DFT results

Q: What does PBEsol give for HfTiMoNi (P4mm, #99)?
A: The compression modulus is 169 GPa.

Q: What does LDA give for In₃PSb₂ (P3m1, #156)?
A: The heat of formation is -0.09 eV per atom.

Task: estimate the HSE06+D3(BJ) result for Mo₂SeTe₃ (Pm, #6).
Answer: heat of formation -0.40 eV per atom

Q: What does PBEsol give for Sc₂SbSe (P4/mmm, #123)?
A: The heat of formation is -1.30 eV per atom.

Task: estimate the PBEsol+DMFT result for Y₂NiAg (Amm2, #38) (sheared by +6.75% between the [001] and [100] axes).
Answer: maximum dynamically screened moment of a d shell in the paramagnetic state 0.044 μB, max. d-shell μ_inst 0.998 μB and quasiparticle mass renormalization 1.069

Task: estimate the r2SCAN result for Sr2Ir2GaSi (P4mm) (on the lattice of Sr2Ir2GaGe).
Answer: ρλ product along [001] 21.89 10⁻¹⁶ Ω m²

Q: What does DD-RSH-CAM give for KTlPb2Cl6 (R3) (+2% biaxial strain in the (10-10) plane)?
A: The calculated bandgap is 4.90 eV.

Q: What does PBEsol give for ZnH₄O₂BrCl (Cm, #8)?
A: The average of the 2 shortest interatomic distances from the Zn site is 2.030 Å.

Q: What does LDA give for Sc₄Ir₂Au (R-3m, #166)?
A: The atomic volume is 18.2 Å³ per atom.

Task: estimate the PBEsol result for SrPbSn₂O₆ (R3, #146) ([0001] axis strained uniaxially by +1.6%).
Answer: strain energy Es 0.814 meV per atom and uniaxial stress (tension positive) 1.071 GPa

Task: estimate the PBEsol on HSE06 bands + SOC result for InAlPAs (R3m, #160) (under biaxial strain of +2% in the (0001) plane) (remark: doubtful).
Answer: hole mobility μ⊥ at 300 K (perpendicular to the strain plane) 277.1 cm2/V·s

Task: estimate the PBEsol result for V₃Cu₂ (I4/mmm, #139).
Answer: electronic DOS in a window of about ±0.4 eV centered on the Fermi energy 0.757 states/eV per atom and maximum phonon frequency at Γ (simulation cell) 319.3 1/cm